Calculated properties

cubic Gd₂MnO₆Ru [Fm-3m] / DFT (LDA) / V/N: 10.8 Å3/atom